r2SCAN predicts that a neutral missing rhenium atom in orthorhombic Ho3ReB7 [Cmcm, No. 63] (μ_Re at the Re-rich limit) has a formation energy of 4.3 eV.